Calculated properties

trigonal In5AlP5Sb (P3m1, trigonal), neutral P antisite on the In site (P_In) (site 1 of 5), 48-atom supercell, referenced to the pure elements
functional: PBEsol
defect formation enthalpy ΔHf: 1.98 eV

tetragonal MnRh5 (P4/mmm, tetragonal), neutral missing Rh atom (v_Rh) (site 2 of 3), in the manganese-rich limit, using a cell of 48 atoms
functional: r2SCAN
defect formation enthalpy ΔHf: 1.72 eV

tetragonal TiS2 (I4/m, tetragonal), neutral missing Ti atom (v_Ti), in the sulfur-rich limit, using a cell of 36 atoms
functional: MS0
remark: doubtful: it includes the strain energy of another functional's geometry
defect formation enthalpy ΔHf: 2.31 eV

RbLiSnF6 (P312), neutral H interstitial, 27-atom cell, from the pure elements
functional: LDA
remark: doubtful: it includes the strain energy of another functional's geometry
defect formation enthalpy ΔHf: 1.16 eV

rhombohedral Ti2PtNiSi2 (R3m, rhombohedral), neutral missing Ti atom (v_Ti) (10-fold site), 24-atom supercell, referenced to the pure elements
functional: PET-OMAD-S (machine-learned potential)
defect formation enthalpy ΔHf: 4.09 eV

Mg2CdZnO4 (Pm), neutral Mg vacancy (site 1 of 4), 32-atom cell, from the pure elements
functional: r2SCAN
defect formation enthalpy ΔHf: 8.60 eV

monoclinic Cd5ZnS5Se (Cm, monoclinic), neutral missing Cd atom (v_Cd) (site 2 of 5), 36-atom supercell, referenced to the pure elements
functional: N12
remark: doubtful: it includes the strain energy of another functional's geometry
defect formation enthalpy ΔHf: 4.01 eV

rhombohedral Cd6HgS6Se (R3m, rhombohedral), neutral missing Cd atom (v_Cd) (site 4 of 6), 42-atom supercell, referenced to the pure elements
functional: MACE-MPA-0 (machine-learned potential)
defect formation enthalpy ΔHf: 2.94 eV